Calculated properties

PET-MAD-S 1.6 (machine-learned potential) predicts that a substitutional hafnium impurity at the scandium site (Hf_Sc) (3-fold site) in Sc3C2Sb [P63/mmc] (substitution level 1/18) has a substitution energy of -0.90 eV.

DFT (LDA) gives a substitutional phosphorus impurity at the nitrogen site (P_N) (next to 6 Nb) in ZrNb3N4 [P-6m2] (substitution level 1/16) (remark: doubtful: it includes the strain energy of another functional's geometry) a substitution energy of 3.63 eV.

hybrid DFT (HSE06) predicts that a substitutional zirconium impurity at the zinc site (Zr_Zn) in kesterite Cu2ZnGeTe4 (substitution level 1/4) has a substitution energy of 0.60 eV.

PET-OMat-S (machine-learned potential) predicts that a substitutional copper impurity at the nickel site (Cu_Ni) (site 1 of 2) in RuPtNi2Al4 [P4/mmm] (substitution level 1/8) has a substitution energy of 0.79 eV.

r2SCAN+SOC gives a substitutional tantalum impurity at the niobium site (Ta_Nb) in Nb4FeP [P4/mcc] (substitution level 1/16) (remark: doubtful: it includes the strain energy of another functional's geometry) a substitution energy of -0.03 eV.

DFT-PBEsol gives a substitutional selenium impurity at the copper site (Se_Cu) (site 1 of 2) in Cu3AsS4 [I-42m] (substitution level 1/12) a substitution energy of 2.04 eV.

SevenNet-0 (machine-learned potential) predicts that a substitutional vanadium impurity at the tungsten site (site 3 of 3) in W5Mo [P4/mmm] (substitution level 1/20) has a substitution energy of -0.54 eV.

hybrid DFT (HSE06) gives a substitutional antimony impurity at the bismuth site (Sb_Bi) in CaCuBi [P63mc] (substitution level 1/8) (remark: doubtful: it includes the strain energy of another functional's geometry) a substitution energy of -0.52 eV.

DFT-PBEsol gives a substitutional iron impurity at the vanadium site (Fe_V) (6-fold site) in V7Ni6 [R-3m] (substitution level 1/28) a substitution energy of 0.11 eV.

DFT-PBEsol predicts that a substitutional gallium impurity at the zinc site (Ga_Zn) (site 1 of 5) in CdZn5SSe5 [P3m1] (substitution level 1/15) has a substitution energy of 1.28 eV.

HSE06+D3(BJ) gives a substitutional arsenic impurity at the molybdenum site (As_Mo) in rhombohedral molybdenum disulphide (substitution level 1/16) (remark: doubtful: it includes the strain energy of another functional's geometry) a substitution energy of 6.10 eV.

rMS-RPBEl gives a substitutional strontium impurity at the calcium site (Sr_Ca) in Ba2CaMg3 [P4/mmm] (substitution level 1/4) a substitution energy of 0.03 eV.

DFT (r2SCAN) predicts that Zn substituting for Mg in MgCu5 [P6/mmm] (1 in 6) has a substitution energy of 0.84 eV.

BEEF-vdW gives a substitutional tantalum impurity at the zinc site (Ta_Zn) in zincblende zinc sulphide (substitution level 1/27) (remark: doubtful: it includes the strain energy of another functional's geometry) a substitution energy of 3.45 eV.

r2SCAN+SOC predicts that a substitutional chlorine impurity at the phosphorus site (Cl_P) in MgPt5P [P4/mmm] (substitution level 1/4) (remark: doubtful: it includes the strain energy of another functional's geometry) has a substitution energy of 4.63 eV.

SG4 predicts that Zn substituting for Ga (4-fold site) in Ba2CuGa3Ge4 [C222] (1 in 9) (remark: doubtful: it includes the strain energy of another functional's geometry) has a substitution energy of -0.05 eV.